Calculated properties

When FeInMg$_3$N$_4$ in P$\bar{1}$, #2 is calculated with DFT (r2SCAN), the mass density is 4.53 g/cm³ and the cohesion energy is 4.03 eV atom⁻¹.